First-principles data

Hf3ZrO8 (space group P-42m), -0.5% biaxial strain in the (001) plane / PBEsol / electron band mass: 0.86 m_e
GeTiO3 (space group P4mm) / GLLB-SC (remark: doubtful) / electron band mass: 1.39 m_e
InScO₃ (space group C2/m, #12) / PBEsol / electron band mass: 0.41 m_e
ordered Na₃Ga₀.₅Al₀.₅F₆ (space group R3̄m, #166) / PBEsol / electron band mass: 0.58 m_e
ordered In₀.₇₅Ga₀.₂₅Se₀.₇₅S₀.₂₅ (space group P3m1, #156), +1% biaxial strain in the (0001) plane, other dimensions held / PBE+D3(BJ) / electron band mass: 0.07 m_e
ordered Sc₀.₅Ga₀.₅N (space group R3̄m, #166), -3% uniaxial strain along [11-20] / PBEsol / electron band mass: 0.47 m_e
ordered Cd₀.₂₅Zn₀.₇₅S (space group P3m1, #156), -1.2% uniaxial strain along [1-100] / r2SCAN / electron band mass: 0.19 m_e
MgLa2O4 (space group I4/mmm), +1.6% uniaxial strain along [110] / PBE / electron band mass: 0.58 m_e
Al₂Ga₃InP₂As₄ (space group P1, #1), +2% uniaxial strain along [100], other dimensions held / PBEsol / electron band mass: 0.07 m_e
monoclinic aluminum niobate, +0.5% uniaxial strain along [100] / RPBE (remark: doubtful) / electron band mass: 1.43 m_e
Hf₂PbSrO₆ (space group P4/nbm, #125) / mBJ (remark: doubtful) / electron band mass: 0.80 m_e
PbSi₄C₅ (space group I4̄, #82) / GFN1-xTB (tight binding) / electron band mass: 0.41 m_e
SnZr₂SrBa₂O₉ (space group P3m1, #156), -1% biaxial strain in the (0001) plane / PBE / electron band mass: 0.80 m_e
TiLa₂MgO₆ (space group P2₁/c, #14), -0.8% uniaxial strain along [100] / PBEsol / electron band mass: 2.00 m_e
AgLiS (space group F4̄3m, #216) / PBE / electron band mass: 0.12 m_e
Ge3Si3N8 (space group P-6), -0.8% biaxial strain in the (0001) plane / PBEsol / electron band mass: 0.37 m_e